Calculated properties

Within PBEsol, CSi3 (#115) is found to have a length of lattice vector a of 3.411 Å, a unit-cell parameter c of 5.002 Å, a D_calc of 2.747 g/cm^3, an average nearest-neighbor distance of 2.051 Å, a smallest first-neighbour distance of silicon of 1.977 Å and a longest Si–X distance (X = first-shell neighbor) of 2.272 Å.
TaMoMn4 (P63/mmc) was studied in PBE, where its length of lattice vector a equals 4.762 Å and its unit-cell parameter c equals 15.59 Å.